Calculated properties

| compound | space group | case | experimental value | theory | result |
|---|---|---|---|---|---|
| rock-salt calcium selenide | Fm-3m | - | smallest direct gap = 4.9 eV (NaCl type, single crystal, 2 K, direct gap at X point) | GW (G0W0@PBE) | computed minimum direct band gap 4.604 eV |
| Hf4CrN5 | I4/m | under biaxial strain of -3% in the (001) plane, other dimensions fixed | - | PBEsol | mean NN distance 2.115 Å; minimum first-shell distance around Hf 2.115 Å; longest Hf–neighbour distance in the first coordination sphere 2.231 Å |
| 2H-CuInO2 | P63/mmc | +2% uniaxial strain along [0001] | - | HSE06 | computed band gap E_g 1.59 eV |
| CdCoO3 | P4/mmm | at 4 GPa | - | PBEsol | cell length a 3.595 Å; unit-cell edge length c 3.875 Å; mass per unit volume 7.274 g/cm³; mean NN distance 1.974 Å; minimum first-shell distance around Co 1.797 Å; longest Co–neighbour distance in the first coordination sphere 1.937 Å |
| MgZn4O5 | P3m1 | +3% uniaxial strain along [1-100] | - | PBEsol | mean transverse strain ε_trans -1.106 % |
| V2PtNiSi2 | R3m | - | - | PBE | DOS near E_F (about ±0.2 eV) 0.913 states/eV per atom; spin polarization P close to the Fermi level 89.83 %; largest local magnetic moment (spin contribution) 1.068 Bohr magnetons |
| WSiC2 | P6_3mc | - | - | rev-vdW-DF2 | DOS near E_F (about ±0.4 eV) 0.438 states/eV per atom |
| Sc5InN6 | P4/mmm | - | - | r²SCAN | atomic volume 11.7 Å^3/atom |
| TaW2Mo | Pmmm | - | - | PET-MAD-S 1.6 (machine-learned potential) | atomic volume 16.3 Å^3/atom |
| cubic PbZrO3 | Pm-3m | at 2 GPa | - | PBEsol | softest optical mode frequency at q = 0 (negative if unstable) -134.5 1/cm |
| YScAl2N4 | Pmm2 | - | - | PET-OMAD-S (machine-learned potential) | atomic volume 10.6 Å^3/atom |
| PbMgS2 | R3m | at 8 GPa | - | LDA | change in cell volume -13.42 % |